Calculated properties

SbAsF<sub>8</sub> (P2<sub>1</sub>/m, monoclinic)
functional: r2SCAN+rVV10
mean Bader charge (Sb): 3.39 e
mean Bader charge (As): 2.14 e
mean Bader charge (F): -0.69 e

Pd2ZrSn (Fm-3m)
functional: r²SCAN
mean Bader charge (Pd): -0.92 e
mean Bader charge (Zr): 1.69 e
mean Bader charge (Sn): 0.14 e